Benchmark for NpCr2Ge2 (I4/mmm)

Lattice constant a: measured: 3.909 Å (ThCr2Si2 type) | calculated: PBEsol 3.886 Å